Calculated properties

Sn2Ge3 (Cm); r²SCAN+rVV10 (remark: doubtful: it includes the strain energy of another functional's geometry); E_form 0.0 eV/atom
Sn3PbS4 (Pm-3m, no. 221); MS2 (remark: doubtful: it includes the strain energy of another functional's geometry); E_form -0.4 eV/atom
Rb2TeBr3Cl3 (Fmm2, no. 42); MACE-MPA-0 (machine-learned potential); E_form -1.3 eV/atom
GeSi5 (Imm2, no. 44); SCAN (remark: doubtful: it includes the strain energy of another functional's geometry); E_form 0.0 eV/atom
Co3Ge2Se2 (R-3m, no. 166); WC; E_form -0.1 eV/atom
Mg4ZnO5 (C2/m); PBE (remark: doubtful: it includes the strain energy of another functional's geometry); E_form -2.5 eV/atom
TaWS4 (Cm, no. 8); LDA (remark: doubtful: it includes the strain energy of another functional's geometry); E_form -1.1 eV/atom
NbP (I41md); PBEsol; E_form -1.1 eV/atom
Pb6Zn2Se3Te5 (Amm2); PBEsol; E_form -0.3 eV/atom
Te5Se (C2, no. 5); r²SCAN+D3(BJ); E_form 0.0 eV/atom
D019 WIr3; rev-vdW-DF2 (remark: doubtful: it includes the strain energy of another functional's geometry); E_form -0.4 eV/atom
molybdomenite (lead selenite); optB88-vdW; E_form -1.0 eV/atom; vs expt.: formation enthalpy -127.3 kcal/mol, or -1.104 eV/atom (298 K)
BaNbS3 (P63/mmc, no. 194); LAK (remark: doubtful: it includes the strain energy of another functional's geometry); E_form -1.8 eV/atom
Mn2Fe3Ni7 (Fmmm, no. 69); PBEsol (remark: doubtful: it relaxed to a cell whose proportions differ from the given one's by over 8%); E_form 0.0 eV/atom
AgNiIn (I4mm); PBEsol; E_form 0.0 eV/atom
MnP-type iridium monosilicide; PBEsol; E_form -0.7 eV/atom; vs expt.: formation enthalpy -134 kJ/mol (298 K)
BiInSb2Te6 (Cm, no. 8), two-dimensional structure, 1 layer; PBE+D3(BJ); E_form -0.1 eV/atom
Sb4SeSTe4 (Pm, no. 6), two-dimensional structure, 1 layer; SevenNet-l3i5+D3(BJ) (machine-learned potential); E_form -0.1 eV/atom
Ti4Co4Sb3As (P-43m, no. 215); MACE-MPA-0+D3(BJ) (machine-learned potential); E_form -0.7 eV/atom
Sn2Si3Ge5 (Imm2, no. 44); PET-OMAD-S (machine-learned potential); E_form 0.0 eV/atom
CrTiHfN3 (Imm2, no. 44); r²SCAN+rVV10 (remark: doubtful: it includes the strain energy of another functional's geometry); E_form -1.7 eV/atom
SnMoS4 (P21/m); MACE-MPA-0 (machine-learned potential) (remark: doubtful: it includes the strain energy of another functional's geometry); E_form -0.4 eV/atom
Li4Zn3CdAs4 (P-43m); rSCAN (remark: doubtful: it includes the strain energy of another functional's geometry); E_form -0.6 eV/atom
Ti3V2Si3 (P63/mcm, no. 193); PW91 (remark: doubtful: it includes the strain energy of another functional's geometry); E_form -0.7 eV/atom
PdTe2 (palladium ditelluride) (P-3m1, no. 164); PBEsol (remark: doubtful); E_form -0.4 eV/atom; vs expt.: formation enthalpy -75.75 kJ/mol, or -0.2617 eV/atom (298.15 K, solution calorimetry)
Sc3P2 (P4/m); PBE; E_form -1.2 eV/atom
antimonselite (antimony triselenide); r²SCAN+D3(BJ); E_form -0.3 eV/atom; vs expt.: formation enthalpy -128.7 kJ/mol (298.15 K)
zinc-blende CuCl (F-43m); PBEsol; E_form -0.4 eV/atom; vs expt.: formation enthalpy -136 kJ/mol (298.16 K)
Zn4CdSSe2Te2 (Cm, no. 8); PBE; E_form -0.6 eV/atom
NbIn3N4 (Pm-3m, no. 221); PBE (remark: doubtful: it includes the strain energy of another functional's geometry); E_form 0.2 eV/atom
GeSiO4 (Cmmm, no. 65); PBEsol; E_form -2.3 eV/atom
HfZrS4 (C2/m), sheet, 1 layer; optB88-vdW (remark: doubtful: it includes the strain energy of another functional's geometry); E_form -1.7 eV/atom